DFT results

Task: estimate the r²SCAN+rVV10 result for As2 K1 Pa1 (#166).
Answer: mass density 5.92 g cm⁻³, E_compound − E_competing phases -73 meV per atom and cohesion energy 4.47 eV/atom

Task: estimate the r²SCAN+rVV10 result for H in an interstitial position (H_i) in Li1 Mg1 Sb1 (#131).
Answer: binding energy of a single interstitial H atom -1.55 eV, volume occupied by a single inserted H atom 3.9 Å3 and change in the cell's net magnetic moment due to a single hydrogen interstitial 1 μ_B